First-principles data

With r2SCAN+rVV10 shifted to the HSE06 gap, we obtain for BiAs3Se6 (space group P21/m) a refractive index at long wavelengths of 4.01, an electronic permittivity of 16.1, a refractive index at 589 nm of 5.05, a birefringence at long wavelengths of 0.718, a birefringence at 589 nm of 1.504 and an onset of direct absorption at 1 per μm of 1.23 eV.
Calculations on Rb₂V₄O₉ (space group P4₂/m) with r2SCAN+U shifted to the HSE06 gap yield a refractive index at long wavelengths of 1.85, an electronic permittivity of 3.43, a refractive index at 589 nm of 1.89, a birefringence at long wavelengths of 0.144, a birefringence at 589 nm of 0.147 and a Abbe number of 28.
Calculations on Li7PaSe6 (space group R3) with r2SCAN shifted to the HSE06 gap yield a refractive index at long wavelengths of 2.24, an electronic permittivity of 5.01, a refractive index at 589 nm of 2.39, a birefringence at long wavelengths of 0.049, a birefringence at 589 nm of 0.064 and a Abbe number of 9.4.
With r2SCAN shifted to the HSE06 gap, we obtain for AgSnGeO₅ (space group C2/c) a refractive index at long wavelengths of 2.13, an electronic permittivity of 4.54, a refractive index at 589 nm of 2.53, a birefringence at long wavelengths of 0.378, a birefringence at 589 nm of 0.866 and an onset of direct absorption at 1 per μm of 2.27 eV.